(0001)-oriented Sr3AlN3 surface in P6_3/m, 5.3-Å-thick slab / DFT (PBEsol) / mean distance to the nearest neighbour 2.149 Å / distance between the film's outermost nuclei 2.724 Å / shortest distance between two atoms 1.869 Å
PtSeTe in P3m1, sheet, 2 layers / PBE+D3(BJ) / mean distance to the nearest neighbour 2.600 Å / height between the outermost atoms 7.712 Å / mean spacing of the layers 5.002 Å